Calculated properties

When C16H4Cl4N4 (P-1, No. 2) (+1% (001) biaxial strain) is calculated with PBE0, the calculated E_g is 2.98 eV.
We ran r²SCAN+D3(BJ) on C10H18Br2N4S2Sn (P-1) and found that its calculated E_g is 3.79 eV.
When strontium chromium iron oxide (Sr4CrFeO6) (C2/m, No. 12) (-1.6% uniaxial strain parallel to [001]) is calculated with vdW-DF2 (remark: doubtful), the ΔE vs. the undeformed cell is 4.415 meV/atom and the stress along the uniaxial loading direction (positive for tension) is -3.653 GPa.
We ran MACE-MPA-0 (machine-learned potential) on CdZn7Se8 (P3m1) and found that its bulk modulus is 56 GPa.
When Co3Ni7 (C2/m) is calculated with PET-OMat-S (machine-learned potential), the G_Hill is 96.54 GPa, the Young's modulus E in the Hill approximation is 247.8 GPa, the Poisson's ratio (Hill) is 0.284, the longitudinal wave speed c_L in a polycrystal is 5.945 km/s, the polycrystalline shear wave velocity is 3.268 km/s and the elastic Debye temperature θ_D is 490.7 K.
When CaRhPdGe2 (I-4m2) is calculated with r2SCAN, the bulk modulus is 104 GPa.
We ran r2SCAN on Sr3AlO4F (I4/mcm) and found that its cell volume per atom is 14.2 A^3/atom.
We ran r²SCAN+rVV10 on Hg6Se4TeS (C222, No. 21) (remark: doubtful: it includes the strain energy of another functional's geometry) and found that its enthalpy of formation is -0.20 eV atom⁻¹.